Compound & Case & Theory & Remark & Partial charge of the reacting O atom at the transition state from Bader analysis [e] & Partial charge of the reacting H atom at the transition state from Bader analysis [e] & Partial charge of the reacting Ru atom at the transition state from Bader analysis [e] & Partial charge of the reacting C atom at the transition state from Bader analysis [e] \\
\hline
methylated a-SiO$_2$ (SiOCH model) with 2.8 Si-CH$_3$ and 1.4 OH per nm² & reaction O-H* + RuCpEt(CO)2 → O-RuEt(CO)2* + CpH (RuCpEt(CO)2 = dicarbonyl(cyclopentadienyl)(ethyl)ruthenium) at a full inhibitor layer of bis(dimethylamino)dimethylsilane (bound by SiMe2(NMe2)2 + H* → SiC4H12N* + C2H7N; 0.7 per nm²), 1.45 nm² of surface per supercell & r²SCAN+rVV10 & one patch of a glass that a learned potential made; the slab may have a lower form & -1.44 & 0.40 & 0.97 & -0.17 \\